[r²SCAN+rVV10] Na2LiZnBr5 (Cmc21, orthorhombic): cell volume per atom = 25.2 Å3/atom
[r²SCAN+rVV10 shifted to the HSE06 gap] RbH2SBr (Pmma, orthorhombic): refractive index na at 589 nm = 1.59, refractive index along the b axis at 589 nm = 1.67, refractive index nc at 589 nm = 1.68
[r²SCAN] Zr2TiRu3 (P4/mmm, tetragonal): mean Zr Bader volume = 12.8 Å3, mean Ti Bader volume = 9.7 Å3, mean Ru Bader volume = 21.0 Å3
[r²SCAN] MnFe2Ni (I4/mmm, tetragonal): density of states at the Fermi energy = 0.64 per eV per atom
[r²SCAN] Mg8Rh4B (Fd-3m, cubic): Rh 4d partial density of states at the Fermi level per eV per Rh atom = 0.38, B 2p partial density of states at the Fermi level per eV per B atom = 0.44
[r²SCAN] Tb5Ru19P12 (P-62m, hexagonal): average Bader charge of Tb = 1.66 e, average Bader charge of Ru = -0.17 e, average Bader charge of P = -0.41 e
[r²SCAN] La2MgNi3P4 (P-4m2): Ni–P nearest-neighbor distance = 2.29 angstrom, Mg–P nearest-neighbor distance = 2.51 angstrom, La–P nearest-neighbor distance = 3.06 angstrom
[HSE] GeNb2Te4 (P21/c, monoclinic): calculated smallest valence-to-conduction band separation at the same k-point = 0.48 eV, calculated Eg^SOC = 0.22 eV, calculated minimum vertical band gap in the presence of SOC = 0.45 eV